C6H12Cl2GeSe2 (space group Cmc21)
functional: r²SCAN + SOC
magnitude of the valence-band spin splitting: 6 meV
energy separation of the spin-split conduction bands: 22 meV
linear spin-splitting coefficient of the conduction band: 0.13 eV Å

B2Hf2Mn (space group #127)
functional: r2SCAN
average imaginary part of the interband relative permittivity (800–2500 nm): 27